Relaxed structures from a DFT study of an O vacancy near the interface of Al2SiO5 on GaN(0001)

They can include metastable forms and reference structures, such as a clean host or a free molecule. Learned potentials proposed many of the starting structures, and made any amorphous part.

A periodic cell (Al30Ga75H4N75O75Si15, charge +2), relaxed in HSE06:
274
Lattice="11.4785 0 0 -0.4415 11.47 0 0.5053 -0.5656 23.5528" pbc="T T T"
N 3.634 0.912 0.012
N 0.504 1.637 0.02
N 10.3 7.814 0.023
N 7.287 8.634 0.011
N 1.043 10.126 0.019
N 2.724 3.943 0.087
N 8.103 5.543 0.058
N 9.429 10.852 0.105
Ga 8.517 0.704 0.548
Ga 5.427 1.479 0.476
Ga 7.596 3.739 0.584
Ga 4.537 4.508 0.571
Ga 1.447 5.274 0.638
Ga 9.904 5.988 0.611
Ga 6.738 6.826 0.624
Ga 3.68 7.54 0.558
Ga 0.603 8.322 0.626
Ga 5.885 9.828 0.569
Ga 2.849 10.554 0.603
Ga 2.273 2.17 0.687
Ga 10.742 2.975 0.675
Ga 8.993 9.06 0.73
Ga -0.276 11.369 0.725
N 5.43 1.438 2.45
N 8.495 0.678 2.497
N 7.616 3.742 2.527
N 4.537 4.495 2.533
N 3.641 7.563 2.526
N 5.875 9.883 2.515
N 2.317 2.183 2.605
N 10.722 2.967 2.604
N 1.45 5.291 2.575
N 9.848 6.031 2.561
N 6.749 6.818 2.566
N 0.583 8.328 2.559
N 8.974 9.092 2.633
N 2.784 10.614 2.55
N -0.314 11.374 2.634
Ga 6.737 0.186 3.181
Ga 3.671 0.922 3.196
Ga 8.936 2.467 3.184
Ga 5.851 3.224 3.167
Ga 2.775 3.991 3.19
Ga 11.165 4.761 3.221
Ga 8.069 5.529 3.188
Ga 4.97 6.285 3.168
Ga 1.903 7.062 3.226
Ga 10.302 7.807 3.23
Ga 7.182 8.597 3.21
Ga 4.104 9.342 3.184
Ga 1.029 10.106 3.236
Ga 9.383 10.89 3.233
Ga 0.559 1.692 3.267
N 6.73 0.189 5.131
N 8.935 2.467 5.131
N 5.842 3.23 5.119
N 2.755 3.991 5.143
N 8.058 5.53 5.136
N 4.956 6.294 5.12
N 4.086 9.358 5.14
N 3.647 0.937 5.15
N 0.553 1.698 5.203
N 11.154 4.761 5.16
N 1.881 7.069 5.164
N 10.283 7.835 5.169
N 7.166 8.605 5.151
N 1.003 10.125 5.178
N 9.378 10.9 5.168
Ga 11.586 -0.088 5.835
Ga 8.491 0.696 5.799
Ga 5.403 1.458 5.789
Ga 2.324 2.214 5.816
Ga 10.697 2.978 5.794
Ga 7.607 3.739 5.764
Ga 4.518 4.513 5.768
Ga 1.446 5.278 5.785
Ga 9.829 6.044 5.773
Ga 6.717 6.808 5.755
Ga 3.652 7.574 5.792
Ga 0.571 8.348 5.823
Ga 8.938 9.109 5.785
Ga 5.839 9.877 5.797
Ga 2.766 10.627 5.821
N 8.487 0.703 7.747
N 5.382 1.469 7.737
N 10.689 2.98 7.746
N 7.599 3.738 7.717
N 4.496 4.52 7.72
N 1.437 5.289 7.728
N 9.829 6.057 7.713
N 6.701 6.812 7.698
N 3.638 7.581 7.738
N 8.928 9.119 7.73
N 11.562 -0.086 7.797
N 2.302 2.215 7.786
N 0.571 8.375 7.772
N 5.823 9.89 7.752
N 2.744 10.635 7.786
Ga 11.153 4.771 8.333
Ga 8.043 5.545 8.281
Ga 10.27 7.857 8.338
Ga 7.159 8.593 8.338
Ga 6.718 0.213 8.372
Ga 3.638 0.94 8.418
Ga 0.52 1.702 8.399
Ga 8.927 2.48 8.389
Ga 5.817 3.259 8.355
Ga 2.741 4.019 8.39
Ga 4.942 6.296 8.375
Ga 1.88 7.069 8.387
Ga 4.061 9.347 8.422
Ga 9.339 10.889 8.423
Ga 0.986 10.154 8.472
N 8.052 5.563 10.205
N 6.706 0.25 10.317
N 5.797 3.283 10.304
N 11.152 4.773 10.276
N 4.929 6.279 10.332
N 1.867 7.072 10.327
N 10.287 7.87 10.27
N 7.145 8.585 10.268
N 3.629 0.945 10.395
N 0.485 1.695 10.376
N 8.925 2.501 10.371
N 2.706 4.024 10.365
N 4.049 9.33 10.385
N 9.28 10.898 10.4
N 0.963 10.2 10.497
Ga 7.576 3.819 10.839
Ga 9.823 6.085 10.752
Ga 6.708 6.805 10.849
Ga 2.264 2.223 10.897
Ga 0.556 8.352 10.934
Ga 5.839 9.885 10.863
Ga 8.433 0.736 11.036
Ga 5.392 1.498 10.951
Ga 10.692 3.032 10.954
Ga 4.474 4.531 10.999
Ga 1.391 5.319 10.978
Ga 8.892 9.056 11
Ga 11.445 -0.057 11.055
Ga 3.626 7.538 11.066
Ga 2.797 10.626 11.122
H 9.041 8.858 12.514
O 9.796 5.846 12.581
O 6.871 6.499 12.65
O 6.111 10.163 12.595
O 7.522 3.893 12.696
O 5.451 1.86 12.832
O 2.201 2.08 12.774
O 11.131 3.184 12.836
O 3.558 7.086 12.842
O 0.912 8.27 12.764
O 4.128 4.196 12.873
O 1.088 5.505 12.889
O 3.256 10.581 12.921
O 10.959 0.36 12.966
O 8.32 1.097 13
Al 8.238 5.498 13.393
Al 0.551 1.767 13.489
Al 7.086 2.34 13.466
Al 10.981 4.862 13.48
Al 3.845 2.3 13.585
Al 2.133 6.706 13.716
Al 9.439 0.146 14.056
Si 6.403 10.042 14.123
Si 0.534 8.897 14.199
O 8.107 10.047 14.235
Al 6.364 7.066 14.262
O 9.289 4.392 14.429
Si 4.275 4.826 14.383
Si 2.794 10.907 14.408
O 1.25 10.319 14.485
O 8.133 6.984 14.643
O 10.494 8.844 14.615
O 3.414 1.014 14.727
O 5.936 8.64 14.748
O 5.582 5.611 14.805
O 6.329 -0.203 15.021
O 7.147 2.701 15.139
O 4.109 3.331 15.099
O 2.975 5.588 15.068
O 1.312 7.669 15.052
Al 8.842 8.551 15.061
O 0.49 1.495 15.16
O 11.261 5.406 15.386
O 3.457 10.34 15.849
Si 9.843 4.668 15.889
O 9.269 0.343 15.984
Al 0.404 6.812 16.331
Al 5.469 -0.228 16.544
Al 0.991 0.753 16.602
Al 3.522 2.405 16.625
Si 6.675 2.567 16.619
O 10.174 3.277 16.668
O 1.86 3.512 16.738
O 8.626 9.183 16.68
O 5.298 1.669 16.812
O 9.114 5.695 16.809
Al 2.857 5.066 16.895
O 0.638 10.531 17.066
Si 8.141 10.631 17.054
O 2.652 0.946 17.244
O 11.135 7.993 17.325
Al 9.639 1.583 17.445
O 6.651 4.056 17.392
O 1.556 6.147 17.45
O 7.748 1.748 17.541
Al 0.343 3.241 17.537
Al 2.565 10.601 17.452
O 6.53 10.553 17.484
O 3.983 3.871 17.736
O 3.901 6.643 17.748
O 6.707 6.793 17.74
O 11.429 1.521 17.787
Al 7.813 5.475 17.884
Si 0.228 9.285 18.045
O 4.178 10.83 18.174
O 1.905 9 18.29
O 9.308 -0.143 18.392
Si 5.333 6.942 18.524
Al 2.407 7.295 18.535
Al 5.399 4.04 18.726
O 11.319 4.134 18.948
Al 5.522 10.167 19.081
O 9.315 2.368 19.2
O 5.119 8.41 19.152
O 8.667 4.907 19.308
O 10.844 9.771 19.289
Al 7.585 1.776 19.382
Si 9.858 3.898 19.578
O 5.404 5.61 19.559
O 6.202 2.805 19.656
O 7.095 0.125 19.918
Al 9.601 10.755 19.923
O 2.07 6.918 20.142
O 8.219 9.948 21.047
O 5.481 9.998 21.019
O 10.529 0.636 21.082
O 1.676 -0.454 21.217
O 10.231 3.569 21.18
O 9.435 7.458 21.188
O 7.759 2.027 21.27
O 1.414 2.524 21.295
O 2.348 4.706 21.344
O 6.415 7.535 21.314
O 3.014 9.104 21.331
O 4.631 2.653 21.402
O 11.562 5.882 21.39
Si 6.813 10.84 21.411
Si 6.27 2.949 21.525
O 6.719 4.487 21.496
Al 5.739 5.904 21.537
Si 2.547 6.32 21.54
O 4.137 6.716 21.482
O 0.352 8.534 21.465
Al 0.478 4.181 21.617
Al 4.665 8.487 21.561
Al 0.808 0.925 21.703
Al 9.482 2.021 21.684
Al 7.978 8.155 21.703
Al 3.05 3.165 21.806
Si 10.891 7.258 21.811
Si 1.574 9.558 21.799
H 4.076 0.337 22.547
H 8.55 4.97 22.593
H 9.981 10.236 22.647
N 7.28 -0.364 23.164
N 6.36 2.673 23.386
N 2.354 6.507 23.351
N 9.487 1.922 23.523
N 11.717 4.142 23.527
N 5.514 5.725 23.522
N 4.673 8.746 23.492

A periodic cell (Al30Ga75H4N75O75Si15, charge +1, net moment 1 μB), relaxed in HSE06:
274
Lattice="11.4785 0 0 -0.4415 11.47 0 0.5053 -0.5656 23.5528" pbc="T T T"
N 3.596 0.902 0.031
N 4.976 6.258 0.007
N 10.271 7.817 0.048
N 0.989 10.11 0.04
N 0.488 1.631 0.068
N 2.711 3.935 0.111
N 8.083 5.519 0.081
N 7.236 8.572 0.07
N 9.383 10.842 0.086
Ga 8.463 0.68 0.535
Ga 5.395 1.463 0.499
Ga 7.585 3.707 0.574
Ga 4.522 4.484 0.594
Ga 9.879 5.984 0.622
Ga 3.642 7.52 0.564
Ga 5.849 9.807 0.582
Ga 2.812 10.535 0.602
Ga 2.255 2.164 0.709
Ga 10.712 2.966 0.682
Ga 1.428 5.27 0.654
Ga 6.708 6.792 0.657
Ga 0.57 8.31 0.656
Ga 8.943 9.055 0.732
Ga -0.33 11.353 0.729
N 8.473 0.671 2.5
N 5.404 1.435 2.476
N 7.603 3.727 2.529
N 3.622 7.551 2.544
N 5.85 9.871 2.536
N 2.3 2.179 2.627
N 10.701 2.964 2.614
N 4.521 4.484 2.557
N 1.435 5.283 2.593
N 9.831 6.027 2.575
N 6.728 6.796 2.599
N 0.562 8.322 2.587
N 8.951 9.088 2.643
N 2.76 10.607 2.558
N -0.341 11.367 2.641
Ga 6.716 0.177 3.184
Ga 3.652 0.913 3.206
Ga 8.917 2.455 3.187
Ga 5.839 3.215 3.177
Ga 2.759 3.985 3.204
Ga 11.149 4.757 3.226
Ga 8.053 5.514 3.197
Ga 4.949 6.276 3.185
Ga 1.886 7.056 3.239
Ga 10.278 7.806 3.239
Ga 7.16 8.586 3.214
Ga 4.082 9.333 3.19
Ga 1.007 10.104 3.242
Ga 9.357 10.885 3.237
Ga 0.539 1.685 3.268
N 6.722 0.187 5.139
N 8.927 2.467 5.137
N 5.836 3.232 5.131
N 8.051 5.529 5.148
N 4.947 6.294 5.139
N 4.075 9.357 5.15
N 3.639 0.935 5.162
N 0.545 1.698 5.206
N 2.749 3.993 5.157
N 11.148 4.764 5.167
N 1.873 7.069 5.178
N 10.273 7.836 5.18
N 7.158 8.602 5.16
N 0.994 10.127 5.186
N 9.368 10.899 5.176
Ga 11.579 -0.086 5.834
Ga 8.483 0.696 5.801
Ga 5.397 1.459 5.79
Ga 2.319 2.216 5.817
Ga 10.69 2.981 5.791
Ga 7.601 3.74 5.77
Ga 4.513 4.514 5.779
Ga 1.44 5.279 5.793
Ga 9.822 6.045 5.778
Ga 6.71 6.809 5.765
Ga 3.644 7.576 5.803
Ga 0.563 8.349 5.827
Ga 8.927 9.11 5.792
Ga 5.831 9.875 5.798
Ga 2.76 10.626 5.826
N 8.489 0.711 7.749
N 5.387 1.479 7.738
N 10.695 2.992 7.739
N 7.6 3.75 7.72
N 4.502 4.529 7.731
N 1.442 5.298 7.735
N 9.832 6.065 7.717
N 6.703 6.824 7.711
N 8.928 9.127 7.738
N 11.569 -0.077 7.795
N 2.311 2.227 7.785
N 3.641 7.587 7.751
N 0.575 8.381 7.776
N 5.826 9.893 7.753
N 2.751 10.639 7.791
Ga 11.159 4.78 8.335
Ga 8.046 5.556 8.287
Ga 10.274 7.865 8.338
Ga 6.717 0.216 8.368
Ga 3.645 0.947 8.415
Ga 0.528 1.715 8.388
Ga 8.934 2.494 8.378
Ga 5.822 3.267 8.361
Ga 2.748 4.031 8.397
Ga 4.946 6.304 8.388
Ga 1.883 7.077 8.395
Ga 7.16 8.606 8.355
Ga 4.071 9.353 8.433
Ga 9.347 10.899 8.421
Ga 0.994 10.161 8.47
N 8.064 5.582 10.209
N 6.709 0.256 10.304
N 8.944 2.527 10.346
N 5.812 3.298 10.311
N 11.168 4.791 10.276
N 4.942 6.295 10.346
N 1.879 7.084 10.335
N 10.301 7.882 10.268
N 7.156 8.607 10.292
N 3.648 0.956 10.385
N 0.511 1.723 10.351
N 2.726 4.047 10.372
N 4.072 9.337 10.393
N 9.304 10.918 10.393
N 0.983 10.212 10.488
Ga 7.595 3.836 10.839
Ga 9.837 6.099 10.755
Ga 2.29 2.24 10.882
Ga 10.71 3.046 10.946
Ga 6.721 6.821 10.861
Ga 0.568 8.367 10.936
Ga 5.853 9.906 10.911
Ga 11.481 -0.026 11.036
Ga 8.438 0.759 10.987
Ga 5.408 1.509 10.953
Ga 4.493 4.546 11.018
Ga 1.404 5.333 10.993
Ga 8.915 9.078 10.998
Ga 3.634 7.552 11.081
Ga 2.817 10.638 11.112
H 9.092 8.873 12.508
O 9.817 5.861 12.582
O 6.111 10.236 12.641
O 2.256 2.111 12.75
O 7.556 3.915 12.696
O 6.88 6.504 12.659
O 5.478 1.884 12.825
O 11.159 3.214 12.819
O 0.91 8.273 12.762
O 11.065 0.415 12.898
O 8.322 1.125 12.889
O 4.162 4.224 12.899
O 1.103 5.518 12.909
O 3.56 7.107 12.859
O 3.325 10.579 12.893
Al 8.265 5.518 13.401
Al 0.614 1.825 13.481
Al 7.12 2.355 13.454
Al 10.992 4.878 13.492
Al 3.88 2.324 13.591
Al 2.15 6.709 13.749
Al 9.504 0.209 13.907
Si 0.563 8.927 14.191
Si 6.48 10.095 14.161
O 8.171 10.102 14.187
Al 6.401 7.09 14.273
O 9.322 4.394 14.434
Si 4.291 4.845 14.417
O 1.304 10.353 14.401
Si 2.863 10.912 14.378
O 8.177 7.013 14.623
O 10.534 8.87 14.64
O 3.491 1.009 14.703
O 5.59 5.652 14.832
O 6.013 8.673 14.755
Al 8.857 8.619 15.027
O 6.416 -0.193 15.12
O 7.102 2.74 15.127
O 4.112 3.344 15.122
O 2.979 5.593 15.092
O 1.33 7.705 15.068
O 0.77 1.721 15.161
O 11.248 5.454 15.42
O 9.71 0.767 15.49
O 3.508 10.339 15.832
Si 9.852 4.669 15.906
Al 0.394 6.867 16.352
Al 1.003 0.715 16.482
Al 5.526 -0.273 16.616
Al 3.507 2.406 16.641
Si 6.638 2.575 16.611
O 10.198 3.266 16.683
O 8.6 9.124 16.657
O 5.288 1.651 16.84
O 1.844 3.532 16.819
O 9.051 5.66 16.806
Al 2.845 5.073 16.946
O 0.717 10.484 16.852
Al 9.496 1.455 17.012
O 2.618 0.95 17.236
O 6.601 4.056 17.402
O 1.554 6.194 17.45
O 11.135 8.035 17.396
Al 2.586 10.62 17.396
O 7.752 1.762 17.499
Al 0.322 3.171 17.545
O 6.411 10.318 17.679
O 11.383 1.363 17.823
O 3.971 3.841 17.763
O 3.904 6.601 17.75
Al 7.774 5.441 17.908
O 6.696 6.8 17.904
Si 8.019 9.925 17.872
Si 0.296 9.365 17.974
O 9.302 -0.095 18.166
O 1.947 9.038 18.244
O 4.128 10.853 18.216
Al 2.431 7.332 18.528
Si 5.279 6.888 18.628
Al 5.376 3.974 18.769
O 11.327 4.025 18.98
O 11.057 10.182 19.129
Al 10.707 0.251 19.225
Al 5.376 10.11 19.207
O 9.356 2.236 19.309
O 8.655 4.787 19.272
O 4.925 8.33 19.293
Al 7.611 1.684 19.394
Si 9.852 3.809 19.589
O 5.322 5.535 19.616
O 6.237 2.746 19.651
O 7.095 0.069 19.996
O 2.057 6.914 20.108
O 10.723 0.819 20.965
O 5.318 10.025 21.079
O 10.229 3.624 21.209
O 1.754 -0.431 21.274
O 7.769 2.032 21.299
O 1.46 2.53 21.328
O 9.367 7.298 21.257
O 8.012 9.78 21.322
O 4.643 2.719 21.384
O 2.319 4.709 21.361
O 6.338 7.475 21.353
O 0.235 8.591 21.441
O 2.923 8.989 21.384
Si 6.297 2.938 21.53
O 6.728 4.482 21.51
O 11.676 5.944 21.46
Si 2.45 6.333 21.546
O 4.066 6.66 21.536
Si 6.748 10.743 21.482
Al 9.508 2.027 21.646
Al 0.484 4.19 21.639
Al 5.674 5.852 21.587
Al 4.609 8.427 21.557
Al 7.915 8.084 21.744
Al 0.88 0.944 21.767
Al 3.066 3.195 21.826
Si 10.849 7.267 21.836
Si 1.512 9.543 21.82
H 4.043 0.324 22.566
H 8.525 4.968 22.615
H 9.895 10.208 22.621
N 7.193 -0.371 23.245
N 6.339 2.656 23.401
N 2.312 6.499 23.388
N 9.481 1.89 23.499
N 11.696 4.134 23.545
N 4.633 8.72 23.509

A periodic cell (Al30Ga75H4N75O75Si15), relaxed in HSE06:
274
Lattice="11.4785 0 0 -0.4415 11.47 0 0.5053 -0.5656 23.5528" pbc="T T T"
N 3.619 0.897 0.044
N 5.032 6.259 0.002
N 10.283 7.842 0.025
N 1.014 10.132 0.05
N 0.516 1.659 0.061
N 2.739 3.94 0.072
N 8.086 5.559 0.089
N 7.262 8.649 0.056
N 9.403 10.882 0.107
Ga 8.468 0.722 0.541
Ga 5.425 1.435 0.516
Ga 10.694 2.982 0.616
Ga 7.567 3.737 0.56
Ga 4.545 4.476 0.56
Ga 1.446 5.265 0.62
Ga 9.905 5.995 0.586
Ga 6.747 6.85 0.645
Ga 3.682 7.514 0.564
Ga 0.591 8.324 0.623
Ga 5.862 9.864 0.592
Ga 2.836 10.532 0.602
Ga 2.265 2.17 0.687
Ga 8.98 9.098 0.72
Ga -0.307 11.395 0.722
N 8.481 0.681 2.52
N 5.412 1.438 2.493
N 7.591 3.746 2.529
N 4.533 4.486 2.535
N 3.636 7.548 2.541
N 2.314 2.186 2.617
N 10.702 2.973 2.585
N 1.45 5.285 2.572
N 9.84 6.037 2.558
N 6.743 6.821 2.589
N 0.575 8.323 2.565
N 8.965 9.101 2.638
N 5.858 9.877 2.555
N 2.775 10.607 2.564
N -0.327 11.376 2.644
Ga 6.729 0.183 3.191
Ga 3.657 0.918 3.2
Ga 0.543 1.703 3.241
Ga 8.922 2.471 3.164
Ga 5.842 3.219 3.175
Ga 2.77 3.989 3.183
Ga 11.156 4.758 3.191
Ga 8.063 5.525 3.176
Ga 4.967 6.275 3.166
Ga 1.894 7.053 3.216
Ga 10.288 7.811 3.217
Ga 7.175 8.603 3.211
Ga 4.096 9.332 3.185
Ga 1.016 10.107 3.225
Ga 9.369 10.9 3.229
N 6.723 0.187 5.149
N 8.928 2.469 5.129
N 5.836 3.227 5.132
N 2.754 3.989 5.144
N 11.151 4.761 5.146
N 8.052 5.527 5.137
N 4.953 6.287 5.126
N 4.08 9.351 5.149
N 3.64 0.932 5.162
N 0.548 1.701 5.193
N 1.875 7.064 5.162
N 10.274 7.835 5.167
N 7.163 8.601 5.16
N 0.996 10.123 5.176
N 9.37 10.899 5.174
Ga 11.58 -0.084 5.816
Ga 8.486 0.698 5.794
Ga 5.397 1.454 5.792
Ga 2.318 2.213 5.806
Ga 10.69 2.979 5.774
Ga 7.602 3.737 5.758
Ga 4.514 4.508 5.767
Ga 1.44 5.272 5.771
Ga 9.825 6.04 5.754
Ga 6.714 6.806 5.752
Ga 3.646 7.567 5.782
Ga 0.564 8.344 5.807
Ga 8.931 9.11 5.781
Ga 5.835 9.873 5.793
Ga 2.76 10.621 5.812
N 8.485 0.701 7.748
N 5.384 1.465 7.746
N 10.688 2.981 7.73
N 7.594 3.734 7.717
N 4.496 4.512 7.72
N 1.438 5.281 7.719
N 9.826 6.051 7.698
N 6.696 6.812 7.703
N 3.636 7.573 7.729
N 8.92 9.118 7.732
N 5.825 9.885 7.75
N 11.561 -0.082 7.782
N 2.307 2.213 7.784
N 0.567 8.368 7.76
N 2.746 10.625 7.779
Ga 11.154 4.769 8.318
Ga 8.041 5.54 8.269
Ga 10.263 7.849 8.315
Ga 7.152 8.594 8.346
Ga 6.718 0.205 8.374
Ga 3.64 0.928 8.411
Ga 0.522 1.706 8.383
Ga 8.93 2.479 8.377
Ga 5.814 3.257 8.362
Ga 2.744 4.018 8.393
Ga 4.933 6.286 8.37
Ga 1.879 7.061 8.371
Ga 4.068 9.337 8.41
Ga 0.983 10.153 8.445
Ga 9.342 10.89 8.415
N 8.049 5.556 10.192
N 10.275 7.86 10.244
N 6.71 0.237 10.32
N 5.797 3.282 10.317
N 11.157 4.776 10.257
N 4.914 6.266 10.321
N 1.867 7.064 10.309
N 7.136 8.585 10.29
N 3.641 0.919 10.387
N 0.5 1.71 10.351
N 8.936 2.5 10.353
N 2.717 4.027 10.371
N 4.069 9.311 10.364
N 9.291 10.897 10.395
N 0.959 10.197 10.453
Ga 9.821 6.076 10.738
Ga 7.585 3.81 10.832
Ga 6.694 6.788 10.826
Ga 2.288 2.215 10.877
Ga 10.7 3.039 10.949
Ga 0.547 8.349 10.882
Ga 5.837 9.888 10.911
Ga 11.467 -0.039 11.036
Ga 8.437 0.738 11.023
Ga 5.396 1.49 10.955
Ga 4.477 4.528 11.046
Ga 1.388 5.316 10.982
Ga 8.901 9.054 10.98
Ga 3.62 7.532 11.057
Ga 2.791 10.587 11.085
H 9.038 8.835 12.493
O 9.772 5.82 12.558
O 6.75 6.372 12.607
O 2.253 2.06 12.731
O 7.58 3.854 12.691
O 0.856 8.254 12.693
O 6.054 10.216 12.662
O 5.464 1.846 12.824
O 11.13 3.219 12.817
O 3.563 7.062 12.833
O 11.03 0.41 12.902
O 4.133 4.171 12.931
O 1.084 5.504 12.891
O 3.204 10.281 12.86
O 8.307 1.075 12.956
Al 8.221 5.462 13.381
Al 0.602 1.824 13.457
Al 7.093 2.325 13.466
Al 10.96 4.887 13.513
Al 3.848 2.208 13.635
Al 2.151 6.677 13.725
Al 9.511 0.166 13.983
Si 0.508 8.9 14.116
Al 6.279 7.006 14.195
Si 6.448 10.032 14.168
O 8.125 10.047 14.211
Si 2.771 10.746 14.321
O 1.166 10.348 14.388
O 9.299 4.458 14.509
Si 4.22 4.757 14.459
O 8.064 6.959 14.491
O 3.579 0.787 14.594
O 10.48 8.776 14.553
O 5.894 8.602 14.741
O 5.512 5.59 14.869
Al 8.82 8.498 14.933
O 1.382 7.75 14.984
O 0.873 1.779 15.1
O 6.961 2.748 15.115
O 2.928 5.571 15.116
O 3.98 3.26 15.159
O 11.216 5.646 15.334
O 5.888 11.081 15.259
O 9.789 0.614 15.599
O 3.317 10.054 15.786
Si 9.844 4.901 15.955
Al 0.444 6.976 16.279
Al 0.992 0.936 16.546
Al 4.997 10.271 16.501
O 8.394 8.733 16.564
Si 6.757 2.722 16.664
O 8.998 5.945 16.782
Al 3.556 2.585 16.858
O 10.257 3.674 16.863
O 1.799 3.625 17.033
Al 2.774 5.158 16.997
O 0.632 10.68 17.019
O 2.694 1.045 17.195
Al 9.622 1.135 17.216
O 11.114 8.157 17.191
O 5.34 2.204 17.252
O 7.934 1.893 17.416
O 6.804 4.238 17.449
Al 2.482 10.701 17.375
O 1.563 6.352 17.458
O 11.326 1.581 17.709
O 6.144 9.528 17.671
Al 11.714 3.313 17.764
O 3.97 4.119 17.834
O 3.951 6.814 17.817
Si 7.601 8.758 17.911
Al 7.881 5.573 18.015
Si 0.167 9.422 17.985
O 6.82 7.105 18.119
O 4.102 10.695 18.068
O 1.82 9.126 18.318
O 9.096 0.174 18.623
Al 2.416 7.461 18.59
Al 5.492 3.845 18.685
Si 5.262 6.943 18.788
Al 7.736 1.427 19.197
O 10.675 9.827 19.159
O 11.316 4.016 19.335
Al 5.27 10.101 19.27
O 8.778 5.103 19.402
Al 8.993 10.152 19.455
O 5.51 5.511 19.553
O 4.856 8.318 19.576
O 6.816 -0.032 19.693
O 9.093 2.473 19.747
O 6.407 2.674 19.705
Si 9.766 3.949 19.854
O 2.09 6.928 20.15
O 8.046 10.028 21.108
O 9.405 7.621 21.209
O 5.368 10.116 21.205
O 1.803 -0.401 21.271
O 10.62 0.724 21.314
O 1.421 2.537 21.311
O 4.577 2.683 21.27
Si 7.164 -0.381 21.425
O 7.595 1.347 21.421
O 2.301 4.731 21.352
O 11.516 5.947 21.389
O 6.439 7.468 21.352
O 0.327 8.602 21.445
O 2.98 9.008 21.418
Si 6.221 2.823 21.456
O 10.104 3.709 21.461
Al 0.428 4.206 21.549
O 6.752 4.354 21.517
O 4.171 6.617 21.512
Al 9.452 1.951 21.594
Al 5.794 5.818 21.604
Si 2.561 6.33 21.554
Al 4.671 8.459 21.573
Al 0.798 0.933 21.716
Al 3.013 3.184 21.789
Si 10.863 7.331 21.807
Al 7.919 8.264 21.755
Si 1.565 9.585 21.828
H 4.061 0.313 22.579
H 8.561 4.965 22.624
H 9.955 10.359 22.641
N 7.223 -0.418 23.306
N 6.322 2.619 23.353
N 2.354 6.51 23.366
N 9.415 1.94 23.521
N 11.726 4.163 23.526
N 4.661 8.705 23.53
